Simulation summary

| Crystal | Symmetry | Method | Bulk modulus K [GPa] |
|---|---|---|---|
| MoO3 | Pmc2_1, #26 | r²SCAN | 32 |
| BeMoOF4 | P4/n | r2SCAN+U+rVV10 | 64 |
| Mg3W3Si4O10S6F2 | P-1, #2 | r2SCAN+rVV10 | 70 |
| TcRu5B12 | P-62m, #189 | GGA-PBEsol | 320 |
| ZnAlSbTe | P3m1, #156 | r2SCAN+rVV10 | 54 |
| Mg2B2N | R-3m, #166 | r²SCAN | 124 |
| BONH2 | P1 | r²SCAN | 44 |
| TbNiC2 | Amm2, #38 | r²SCAN | 169 |